non-crystalline Si3N4 with 4.3 surface NH2 and 4.3 surface NH per square nanometer, reaction C5H7O2* + H2 → Hacac + H* at a full inhibitor layer of acetylacetone (enol) (bound by Hacac + NH2* → C5H7O2* + NH3; 3.4 per nm²), supercell area 1.16 nm², p_gas = 10 Pa by transition-state theory on optB88-vdW//r²SCAN+rVV10 (remark: r2SCAN+rVV10 missed its lab check on layers' densities and losses; a higher saddle may lie on the way; its edge-sharing tetrahedra may be unusually reactive; one patch of a glass that a learned potential made; the loss may only thin the layer; the slab has a lower form) => log10 of the net rate per site in s⁻¹, ignoring competing reactions (150 °C) -21.4, log10 of the net rate per site in s⁻¹, ignoring competing reactions (250 °C) -16.8, log10 of the net rate per site in s⁻¹, ignoring competing reactions (350 °C) -13.7, log10 of the net rate per site in s⁻¹, ignoring competing reactions (450 °C) -11.4
bare W(110), reaction HfCp(NMe2)3 → Hf(C5H5)(NMe2)2* + NMe2* (HfCp(NMe2)3 = (cyclopentadienyl)tris(dimethylamido)hafnium) at a full inhibitor layer of 3-hexyne (bound by hexyne → C6H9* + ½ H2; 3.4 per nm²), 1.48 nm² cell, gas at 10 Pa by transition-state theory on optB88-vdW//r²SCAN+rVV10 (remark: not checked against measurements; from a constrained structure, not a true saddle; the final products' energy is unknown; the inhibitors move aside, over an unknown barrier; with estimated vibrations) => log10 of the net rate per site in s⁻¹, ignoring competing reactions (150 °C) -54.5, log10 of the net rate per site in s⁻¹, ignoring competing reactions (250 °C) -45.4, log10 of the net rate per site in s⁻¹, ignoring competing reactions (350 °C) -39.3
amorphous SiO2 film surface with an areal OH density of 4.1/nm², reaction [C2H2N3]* + HfCp(NMe2)3 → NMe2* + [C2H2N3]Hf(C5H5)(NMe2)2 (HfCp(NMe2)3 = (cyclopentadienyl)tris(dimethylamido)hafnium) at a full inhibitor layer of 1,2,4-triazole (bound by triazole + OH* → C2H2N3* + H2O; 3.4 per nm²), supercell area 1.45 nm², p_gas = 10 Pa by transition-state theory on r²SCAN+rVV10 (remark: not checked against measurements; a higher saddle may lie on the way; an unconfirmed saddle; one patch of a glass that a learned potential made; the by-product is still bonded; the separated products may be too high; the slab has a lower form; with estimated vibrations) => log10 of the net rate per site in s⁻¹, ignoring competing reactions (150 °C) 1.3, log10 of the net rate per site in s⁻¹, ignoring competing reactions (250 °C) 0.3, log10 of the net rate per site in s⁻¹, ignoring competing reactions (350 °C) -0.4
bare Ru(0001) slab, reaction [C4H9S]* + AlMe2(OiPr) → Me* + [C4H9S]AlMe(OiPr)* (AlMe2(OiPr) = isopropoxodimethylaluminium) at a full inhibitor layer of butanethiol (bound by BuSH → C4H9S* + ½ H2; 5.7 per nm²), less one molecule per cell,, supercell area 1.57 nm², p_gas = 10 Pa by transition-state theory on r²SCAN+rVV10 (remark: not checked against measurements; from a constrained structure, not a true saddle; the product can fall back, so it assumes a further step that takes 1 s; the separated products may be too high; the top may be a constrained point on the way into the layer; with estimated vibrations) => log10 of the net rate per site in s⁻¹, ignoring competing reactions (150 °C) 0.3, log10 of the net rate per site in s⁻¹, ignoring competing reactions (250 °C) -2.7, log10 of the net rate per site in s⁻¹, ignoring competing reactions (350 °C) -4.8
bare Mo(110) slab, reaction MoO2Cl2 → MoO2Cl* + Cl* at a full inhibitor layer of methanethiol (bound by MeSH → CH3S* + ½ H2; 7.8 per nm²), supercell area 1.54 nm², p_gas = 10 Pa by transition-state theory on r²SCAN+rVV10 (remark: not checked against measurements; a product has no bond to the surface, and might desorb; an inhibitor lifts off the surface, over an unknown barrier; an unconfirmed saddle; includes a rearrangement of the surface; the adsorbed precursor is ionized, so this holds only at about one per cell; the inhibitors move aside, over an unknown barrier; the product can fall back, so it assumes a further step that takes 1 s; with estimated vibrations) => log10 of the net rate per site in s⁻¹, ignoring competing reactions (250 °C) -7.4, log10 of the net rate per site in s⁻¹, ignoring competing reactions (400 °C) -9.0, log10 of the net rate per site in s⁻¹, ignoring competing reactions (550 °C) -9.9
pristine (100) surface of TiN, reaction Mo(PhEt)2 → C16H19Mo* + H* (by C-H scission, on the surface's metal atoms; Mo(PhEt)2 = bis(ethylbenzene)molybdenum) at a full inhibitor layer of acetylacetone (enol) (bound by Hacac → C5H7O2* + ½ H2; 3.4 per nm²), less one molecule per cell,, supercell area 1.78 nm², p_gas = 10 Pa by transition-state theory on rev-vdW-DF2//r²SCAN+rVV10 (remark: not checked against measurements; a product has no bond to the surface, and might desorb; assumes that the H is carried off; its electronic state is in doubt; with estimated vibrations) => log10 of the net rate per site in s⁻¹, ignoring competing reactions (150 °C) -19.7, log10 of the net rate per site in s⁻¹, ignoring competing reactions (250 °C) -16.3, log10 of the net rate per site in s⁻¹, ignoring competing reactions (350 °C) -14.0
amorphous TiO2 film surface with an areal OH density of 4.1/nm², reaction RuCp2 → Ru(C5H5)* + C5H5* (RuCp2 = bis(cyclopentadienyl)ruthenium), supercell area 1.46 nm², p_gas = 10 Pa by transition-state theory on HSE06-D3(BJ)//r²SCAN+rVV10 (remark: r2SCAN+rVV10 missed its lab check on sticking probabilities; a higher saddle may lie on the way; one patch of a glass that a learned potential made; the product can fall back, so it assumes a further step that takes 1 s; the product is barely a minimum; the saddle covers only part of the step; with estimated vibrations) => log10 of the net rate per site in s⁻¹, ignoring competing reactions (150 °C) -30.3, log10 of the net rate per site in s⁻¹, ignoring competing reactions (250 °C) -26.2, log10 of the net rate per site in s⁻¹, ignoring competing reactions (350 °C) -24.2, log10 of the net rate per site in s⁻¹, ignoring competing reactions (450 °C) -22.8
amorphous Al2O3 film surface with an areal OH density of 7.2/nm², reaction O-[C4H12NSi]* + Hf(NMe2)4 → O-Hf(NMe2)3* + [C4H12NSi]NMe2 (Hf(NMe2)4 = tetrakis(dimethylamido)hafnium) at a full inhibitor layer of bis(dimethylamino)dimethylsilane (bound by SiMe2(NMe2)2 + H* → SiC4H12N* + C2H7N; 1.8 per nm²), less one molecule per cell,, supercell area 1.11 nm², p_gas = 10 Pa by transition-state theory on HSE06-D3(BJ)//r²SCAN+rVV10 (remark: not checked against measurements; crowded by its periodic images; from a constrained structure, not a true saddle; one patch of a glass that a learned potential made; the slab has a lower form; with estimated vibrations) => log10 of the net rate per site in s⁻¹, ignoring competing reactions (150 °C) -8.6, log10 of the net rate per site in s⁻¹, ignoring competing reactions (250 °C) -8.0, log10 of the net rate per site in s⁻¹, ignoring competing reactions (350 °C) -7.5
amorphous HfO2 film surface with an areal OH density of 6.7/nm², reaction [C5H7O2]* + Hf(NMe2)4 → NMe2* + [C5H7O2]Hf(NMe2)3* (Hf(NMe2)4 = tetrakis(dimethylamido)hafnium) at a full inhibitor layer of acetylacetone (enol) (bound by Hacac + OH* → C5H7O2* + H2O; 3.3 per nm²), less one molecule per cell,, supercell area 1.19 nm², p_gas = 10 Pa by transition-state theory on ωB97M-V//r²SCAN+rVV10 (remark: not checked against measurements; from a constrained structure, not a true saddle; one patch of a glass that a learned potential made; other bonds change too; the constraint may raise the top; the product can fall back, so it assumes a further step that takes 1 s; with estimated vibrations) => log10 of the net rate per site in s⁻¹, ignoring competing reactions (150 °C) -20.5, log10 of the net rate per site in s⁻¹, ignoring competing reactions (250 °C) -20.6, log10 of the net rate per site in s⁻¹, ignoring competing reactions (350 °C) -20.6
bare TiC(100), reaction MoO2Cl2 → MoO2Cl* + Cl*, 1.21 nm² cell, gas at 10 Pa by transition-state theory on r²SCAN+rVV10 (remark: this method missed its lab check on sticking probabilities; the product can fall back, so it assumes a further step that takes 1 s; the saddle may be that of another motion) => log10 of the net rate per site in s⁻¹, ignoring competing reactions (150 °C) -10.4, log10 of the net rate per site in s⁻¹, ignoring competing reactions (250 °C) -8.1, log10 of the net rate per site in s⁻¹, ignoring competing reactions (350 °C) -6.6, log10 of the net rate per site in s⁻¹, ignoring competing reactions (450 °C) -5.5
hydroxylated m-ZrO2(-111) surface (4.5 bridging OH/nm²), reaction [C2H3O2]* + MoCl5 → Cl* + [C2H3O2]MoCl4* at a full inhibitor layer of acetic acid (bound by AcOH + OH* → C2H3O2* + H2O; 4.5 per nm²), supercell area 1.33 nm², p_gas = 10 Pa by transition-state theory on HSE06-D3(BJ)//r²SCAN+rVV10 (remark: not checked against measurements; an unconfirmed saddle; in the adsorbed product the ligand only bridges to the surface; other bonds change too; the product can fall back, so it assumes a further step that takes 1 s; with estimated vibrations) => log10 of the net rate per site in s⁻¹, ignoring competing reactions (250 °C) -3.9, log10 of the net rate per site in s⁻¹, ignoring competing reactions (400 °C) -6.2, log10 of the net rate per site in s⁻¹, ignoring competing reactions (550 °C) -7.5
bare Cu(111) slab, reaction RuCp2 → C10H9Ru* + H* (by C-H scission; RuCp2 = bis(cyclopentadienyl)ruthenium) at a full inhibitor layer of aniline (bound by aniline → C6H6N* + ½ H2; 5.4 per nm²), less one molecule per cell,, supercell area 1.48 nm², p_gas = 10 Pa by transition-state theory on rev-vdW-DF2//r²SCAN+rVV10 (remark: not checked against measurements; a higher saddle may lie on the way; assumes that the H is carried off; with estimated vibrations) => log10 of the net rate per site in s⁻¹, ignoring competing reactions (150 °C) -36.2, log10 of the net rate per site in s⁻¹, ignoring competing reactions (250 °C) -29.2, log10 of the net rate per site in s⁻¹, ignoring competing reactions (350 °C) -24.4